First-principles data

Crystal, Space group, Method, Remark, Energy of mixing from Ga2TeS and In2TeS in the R3m structure [meV/atom]
InGaTeS, Pm, B3PW91, doubtful: it includes the strain energy of another functional's geometry, 13.66